Calculated properties

- Ti2Rh2SbAs (P-4m2): GGA-PBEsol V/N 17.5 Å³/atom
- Be4Te3Se (Amm2), +3% biaxial strain in the (010) plane: SCAN+rVV10 energy difference ΔE with respect to the unstrained lattice 12.13 meV per atom, average in-plane stress (tensile positive) 2.870 GPa
- Ta3V2N5 (P-6m2): DFT-LDA theoretical E_gap 0.00 eV
- MgCdS2 (R3m), +1% uniaxial strain along [0001]: GW (G0W0 from HSE06) theoretical E_gap 3.51 eV
- PdPt5Ag2 (Immm), +1.6% uniaxial strain along [001]: HSE V/N 15.6 Å³/atom
- NaZnAsO4 (I-4): mBJ (remark: doubtful) direction-averaged hole mass mh (harmonic mean) 4.325 m_e
- Ir10NiPt (I4/mmm): vdW-DF-cx average DOS within approximately ±0.4 eV of the Fermi level 1.111 states/eV per atom
- In3Ga5P2As6 (R3m): optB86b-vdW (remark: doubtful: it includes the strain energy of another functional's geometry) ΔEf -0.23 eV atom⁻¹
- FeIr2Al3 (P4/mmm): HISS lowest ω_opt(Γ) (< 0 if imaginary) 105.0 1/cm
- Ba2BiSbO6 (C2/m), +3% uniaxial strain along [100], other dimensions held: M06-SX theoretical lowest direct bandgap 4.286 eV
- NbMoSSe3 (P3m1): r2SCAN+D3(BJ) mass per unit volume 6.161 g/cm3, mean nearest-neighbour (NN) spacing 2.522 Å, a-axis length 3.344 Å, c-axis length 12.75 Å, mean Nb-site bond distance (CN = 6) 2.573 Å
- Hf3SeS2 (Cmcm): PET-MAD-S 1.6 (machine-learned potential) bulk modulus K 149 GPa
- Sr3Si5 (P-62m): PET-OMAD-S (machine-learned potential) V/N 24.4 Å³/atom
- Cu2ZnGeSeS3 (Cm): r2SCAN+rVV10 ΔEf -0.56 eV atom⁻¹
- GaAlInB2N5 (Cm): r²SCAN lowest ω_opt(Γ) (< 0 if imaginary) 117.9 1/cm, direction-averaged optical dielectric constant 5.490, mean long-wavelength refractive index 2.343
- WRu (Cmmm), on the lattice of TaRu: DFT-LDA average DOS within approximately ±0.2 eV of the Fermi level 0.517 states/eV per atom, mean Fermi speed 4.403 10⁵ m/s
- AgSnGaF6 (P312), at 10 GPa: r²SCAN (remark: without LO-TO splitting) highest optical phonon frequency at Γ 560 1/cm
- 2H-CuAlO2, +1.6% biaxial strain in the (10-10) plane: optB88-vdW energy difference ΔE with respect to the unstrained lattice 6.932 meV per atom, average in-plane stress (tensile positive) 6.897 GPa
- Hf4Fe (I4/m), at 6 GPa: LDA+SOC average DOS within approximately ±0.2 eV of the Fermi level 1.087 states/eV per atom, maximum atom-resolved spin moment 0.022 Bohr magnetons
- cubic Hf3N4, +3% uniaxial strain along [110]: r²SCAN energy difference ΔE with respect to the unstrained lattice 6.462 meV per atom, σ_uniaxial (tensile > 0) 5.436 GPa
- YPtGe (P63mc): LDA (VWN) average DOS within approximately ±0.2 eV of the Fermi level 0.526 states/eV per atom
- LaYNb2O8 (I-4): DD-r2SCANH theoretical E_gap 6.29 eV
- Ba4SrTe5 (R-3m), +2.4% uniaxial strain along [0001]: rev-vdW-DF2 energy difference ΔE with respect to the unstrained lattice 2.719 meV per atom, σ_uniaxial (tensile > 0) 0.882 GPa
- MgAgAs-type ErPdSb: HSE V/N 23.2 Å³/atom
- TiWSi (P4/nmm): GGA-PBEsol (remark: without LO-TO splitting) highest optical phonon frequency at Γ 397 1/cm
- KBeP (P63/mmc): PET-OMAD-S (machine-learned potential) V/N 20.3 Å³/atom
- Sc3S4 (I4/mmm): HSE bulk modulus K 89 GPa
- HP-Bi2O3, -1.6% biaxial strain in the (0001) plane: HSE theoretical lowest direct bandgap 2.704 eV, energy difference ΔE with respect to the unstrained lattice 2.856 meV per atom, average in-plane stress (tensile positive) -1.760 GPa; vs experimental value: unstrained Bi2O3 (β, tetragonal, P-421c): band gap = 2.58 eV
- Mo2PtRh (Pmm2): DFT-LDA average DOS within approximately ±0.2 eV of the Fermi level 0.559 states/eV per atom, mean Fermi speed 5.384 10⁵ m/s
- HfIrPdIn (F-43m): GGA-PBEsol (remark: without LO-TO splitting) highest optical phonon frequency at Γ 162 1/cm
- Sn2Ge2S3Se (Cm): SevenNet-l3i5 (machine-learned potential) (remark: doubtful: it relaxed to a cell whose proportions differ from the given one's by over 8%; without LO-TO splitting) highest optical phonon frequency at Γ 253 1/cm
- LaSi2TaO8 (I-4): GGA-PBEsol direction-averaged hole mass mh (harmonic mean) 1.183 m_e, arithmetic mean of the Voigt and Reuss shear moduli 66.73 GPa, isotropic Young's modulus in the Voigt–Reuss–Hill (VRH) scheme 181.2 GPa, C11 358.2 GPa, C12 189.6 GPa